Calculated properties

amorphous InGaZnO4, Zn atom (neighbours O at 1.98, 1.98, 2.02 and 2.05 Å; nearest metal Ga at 2.98 Å; 2.67 Å from the defect) at an O vacancy (charge +2; the missing O was bonded to 1 In, 1 Ga and 1 Zn; nearest metals Ga at 2.3 Å, In at 2.5 Å, Zn at 2.7 Å, Ga at 2.7 Å and Ga at 3.2 Å) by DFT-r2SCAN (remark: such values missed their lab check; a learned potential made the glass) => quadrupole coupling C_Q of ⁶⁷Zn 48.5 MHz, field-gradient asymmetry η 0.15
methylated amorphous SiO2 (a model of SiOCH), with 2.8 Si-CH3 and 1.4 OH per nm², bis(cyclopentadienyl)cobalt adsorbed, 1.45 nm² cell by r2SCAN+rVV10 (remark: not checked against measurements; one patch of a glass that a learned potential made; the slab may have a lower form) => molecular adsorption energy (negative if bound) -0.69 eV